{"compound": "IrPt3Sb8", "space_group": "#148", "method": "MACE-MPA-0 (machine-learned potential)", "average volume per atom [Å3/atom]": 23.2}